Computed values

Crystal, Symmetry, Method, Result
Y2GeI2, P-3m1, HSE06, calculated electronic band gap 0.5 eV
SrZn₃ZrN₄, "P4₂/m, tetragonal", HSE06, calculated direct gap E_g^dir 2.91 eV
YAlAc₂O₆, "Fm3̄m, cubic", r2SCAN, formation energy -3.6 eV atom⁻¹
cubic perovskite cesium tin fluoride, -, HSE06, calculated electronic band gap 2.2 eV
Li4CdP2, R3m, "r2SCAN+rVV10 with independent particles and r2SCAN+rVV10's gap, where absorption reaches 1 per μm", absorption onset (α = 1 μm⁻¹) 1.58 eV
sodium thioantimonite, "R3m, rhombohedral", r2SCAN+rVV10, mean atomic volume 26 Å^3/atom
CdAlSbSe, "Pmn2₁, orthorhombic", r2SCAN+rVV10, DOS effective mass m_d* for holes 1.18 m0; VB1–VB2 splitting at the VBM 0.34 eV; minimum splitting between the top two valence bands near the VBM 0.27 eV; heavier-carrier mean m* 0.31 m0
zinc azide, "I4̄2d, tetragonal", r2SCAN, ρ 1.92 g/cm3; energy relative to competing phases 458 meV atom⁻¹; cohesive energy (E_coh) 3.88 eV atom⁻¹
Na₃TlF₆, "R3, rhombohedral", HSE06, calculated electronic band gap 5.5 eV
MgAgGe, P4/nmm, r2SCAN, total magnetic moment per atom 0.0 μB/atom
KCrSbO₆, "P2₁/m, monoclinic", r2SCAN, ρ 3.38 g/cm3; energy relative to competing phases 32 meV atom⁻¹; cohesive energy (E_coh) 4.43 eV atom⁻¹
Bi₂InS₄I, "C2/m, monoclinic", HSE06, calculated electronic band gap 2.0 eV